Calculated properties

Crystal & Space group & System & Theory & Remark & Result \\
\hline
double perovskite CaBa$_{2}$TeO$_{6}$ & - & Li$_{Ca}$ center & r²SCAN with HSE06 band edges & further charges may be stable & (0/1-) CTL above the VBM 0.81 eV; (0/1-) CTL below the CBM 4.42 eV \\
Cu2HgIn2S5 & Cm & La on Hg's site & r²SCAN with HSE06 band edges & - & (1+/0) CTL above the VBM 0.74 eV; (1+/0) CTL below the CBM 0.01 eV \\
Rb2WO4 & C2/m & Ba on Rb's site, site 4i at 0.01 0 0.24 & HSE06 & further charges may be stable & (1+/0) CTL above the VBM 5.48 eV; (1+/0) CTL below the CBM 0.70 eV \\
Sc2WO6 & P42/mnm & F on O's site, site 4f at 0.29 0.29 0 & r²SCAN with HSE06 band edges & further charges may be stable & (1+/0) CTL above the VBM 3.18 eV; (1+/0) CTL below the CBM 0.75 eV \\
HgCu$_{2}$SiTe$_{3}$Se & Cm & V$_{Si}$ center & r²SCAN+rVV10 with HSE06 band edges & further charges may be stable & (2+/0) CTL above the VBM 0.06 eV; (2+/0) CTL below the CBM 0.65 eV; (0/3-) CTL above the VBM 0.66 eV; (0/3-) CTL below the CBM 0.05 eV \\
copper aluminum telluride & I$\bar{4}$2d & Al$_{Cu}$ center & HSE06 & further charges may be stable & (2+/0) CTL above the VBM 1.11 eV; (2+/0) CTL below the CBM 1.16 eV; (0/1-) CTL above the VBM 2.21 eV; (0/1-) CTL below the CBM 0.05 eV; (1-/4-) CTL above the VBM 2.23 eV; (1-/4-) CTL below the CBM 0.03 eV \\
HfO2 & Pca21 & interstitial Pd & HSE06 & further charges may be stable & (0/2-) CTL above the VBM 4.88 eV; (0/2-) CTL below the CBM 1.21 eV; (2-/3-) CTL above the VBM 5.33 eV; (2-/3-) CTL below the CBM 0.75 eV; (3-/4-) CTL above the VBM 5.80 eV; (3-/4-) CTL below the CBM 0.29 eV \\
InGaZnO4 & P2/m & Mg on Zn's site next to a vacancy of Ga, an ordered alloy & PBE0 & the host may rearrange around Mg_Zn–v_Ga(0) & (0/3-) CTL above the VBM 2.05 eV \\
InMg$_{2}$AgTe$_{4}$ & I$\bar{4}$2m & H$_{i}$ center & HSE06 & - & (1+/1-) CTL above the VBM 1.29 eV; (1+/1-) CTL below the CBM 0.77 eV \\
α-platinum(IV) oxide & P6$_{3}$mc & Cl$_{O}$ center, site 2b at 1/3 2/3 0.39 & r²SCAN+rVV10 with HSE06 band edges & further charges may be stable & (1+/0) CTL above the VBM 2.01 eV; (1+/0) CTL below the CBM 1.03 eV \\
BaAg2MgV2O8 & P-3 & Ag vacancy & DD-RSH-CAM & further charges may be stable & (1+/0) CTL above the VBM 0.86 eV; (1+/0) CTL below the CBM 4.94 eV; (0/1-) CTL above the VBM 1.30 eV; (0/1-) CTL below the CBM 4.50 eV \\
ordered Ga$_{0.5}$Al$_{0.5}$F$_{3}$ & R$\bar{3}$ & V$_{F}$ center & DD-RSH-CAM & further charges may be stable & (1+/1-) CTL above the VBM 10.01 eV; (1+/1-) CTL below the CBM 3.64 eV \\
MoO3-II & P21/m & interstitial O & r²SCAN+rVV10 with HSE06 band edges & - & (1+/0) CTL above the VBM 1.75 eV; (1+/0) CTL below the CBM 1.54 eV; (0/2-) CTL above the VBM 2.85 eV; (0/2-) CTL below the CBM 0.44 eV \\
AlPd$_{2}$Ti$_{2}$Sb & I$\bar{4}$2d & V$_{Al}$ center & r²SCAN with HSE06 band edges & - & (3+/2+) CTL above the VBM 0.24 eV; (3+/2+) CTL below the CBM 0.62 eV; (2+/1+) CTL above the VBM 0.32 eV; (2+/1+) CTL below the CBM 0.55 eV; (1+/0) CTL above the VBM 0.43 eV; (1+/0) CTL below the CBM 0.44 eV \\
La$_{2}$SrO$_{4}$ & Fd$\bar{3}$m & V$_{O}$ center & DD-RSH-CAM & further charges may be stable & (2+/1+) CTL above the VBM 3.92 eV; (2+/1+) CTL below the CBM 2.67 eV; (1+/0) CTL above the VBM 5.13 eV; (1+/0) CTL below the CBM 1.46 eV \\
Sr2SnS4 & Ama2 & S on Sn's site & r²SCAN+rVV10 with HSE06 band edges & further charges may be stable & (2+/0) CTL above the VBM 1.18 eV; (2+/0) CTL below the CBM 2.43 eV; (0/2-) CTL above the VBM 2.13 eV; (0/2-) CTL below the CBM 1.48 eV \\
21R-SiC & R3m & Si vacancy, site 3a at 0 0 0.62 & HSE06 & - & (2+/1+) CTL above the VBM 1.49 eV; (2+/1+) CTL below the CBM 1.25 eV; (1+/1-) CTL above the VBM 1.98 eV; (1+/1-) CTL below the CBM 0.75 eV; (1-/2-) CTL above the VBM 2.41 eV; (1-/2-) CTL below the CBM 0.33 eV \\
high-temperature clinoenstatite (magnesium metasilicate) & C2/c & Si$_{i}$ center & HSE06 & further charges may be stable & (4+/2+) CTL above the VBM 2.39 eV; (4+/2+) CTL below the CBM 4.19 eV; (2+/0) CTL above the VBM 4.31 eV; (2+/0) CTL below the CBM 2.27 eV \\
C4H4CaO6 & C2/c & O vacancy, site 8f at 0.1 0.46 0.8 & HSE06 & - & (2+/0) CTL above the VBM 1.18 eV; (2+/0) CTL below the CBM 5.13 eV \\
KRbS & Pnma & V$_{S}$ center & r²SCAN+rVV10 with HSE06 band edges & further charges may be stable & (2+/1+) CTL above the VBM 1.12 eV; (2+/1+) CTL below the CBM 2.29 eV; (1+/0) CTL above the VBM 2.60 eV; (1+/0) CTL below the CBM 0.81 eV \\
HgIn4P4S & R3m & interstitial H & HSE06 & - & (1+/0) CTL above the VBM 1.17 eV; (1+/0) CTL below the CBM 0.00 eV \\
zinc hexafluorotitanate & R$\bar{3}$ & Ti$_{i}$ center & r²SCAN with HSE06 band edges & further charges may be stable & (1+/0) CTL above the VBM 6.29 eV; (1+/0) CTL below the CBM 0.25 eV \\
celsian-type Al$_{2}$BaGe$_{2}$O$_{8}$ & - & V$_{O}$ center, site 8f at 0.05 0.12 0.99 & r²SCAN with HSE06 band edges & further charges may be stable & (2+/0) CTL above the VBM 2.57 eV; (2+/0) CTL below the CBM 3.35 eV \\
α-quartz silicon dioxide & P3$_{2}$21 & C$_{Si}$–Na$_{i}$ complex & PBE0 & C_Si–Na_i can rearrange into a lower defect & (2+/1+) CTL above the VBM 0.49 eV; (1+/0) CTL above the VBM 6.16 eV \\